DFT (PBEsol) predicts that the band of the Si-O stretch of OH bonded to Si (2 modes per cell) at the reacting site before the step Hf-O-H* + InMe3 → Hf-O-InMe2* + CH4 (earlier: HfCl4 binds at O-H and loses Cl as HCl, then H2O replaces the grafted group's Cl with OH, releasing HCl (three times)) on OH-terminated α-cristobalite SiO2(101) with 4.9 single Si-OH groups per nm² (1.6 nm² cell) (remark: not checked against measurements) has an infrared intensity (per cell, field normal to the surface) of 67 km/mol.